First-principles data

When neutral O at an interstitial site in tetragonal AlGa2Co3 (P4/mmm, No. 123) (24-atom cell) is calculated with PBEsol, the DOS near E_F (about ±0.4 eV) is 0.581 states/eV per atom.

When a neutral Sc vacancy in MgScRh4 (F-43m) (24-atom cell) is calculated with PBEsol, the DOS near E_F (about ±0.4 eV) is 0.970 states/eV per atom.

When In3Bi3Se8 (R-3m) is calculated with HSE06, the DOS near E_F (about ±0.4 eV) is 0.216 states/eV per atom.

We ran HSE03 on neutral antisite Ni on the Ge sublattice in tetragonal RuNiCaGe2 (I-4m2, No. 119) (25-atom cell) and found that its DOS near E_F (about ±0.4 eV) is 0.409 states/eV per atom.